Simulation summary

ordered Al$_{0.75}$In$_{0.25}$P (P$\bar{4}$3m); PW91 (remark: doubtful: it includes the strain energy of another functional's geometry); alloy formation enthalpy from the F$\bar{4}$3m parent compounds InP and AlP: 12.80 meV atom⁻¹
AlInP2 (P-4m2); MS2 (remark: doubtful: it includes the strain energy of another functional's geometry); alloy formation enthalpy from the F$\bar{4}$3m parent compounds InP and AlP: 14.49 meV atom⁻¹
ordered Al$_{0.25}$In$_{0.75}$P (P$\bar{4}$3m); DFT (PBE); alloy formation enthalpy from the F$\bar{4}$3m parent compounds InP and AlP: 11.73 meV atom⁻¹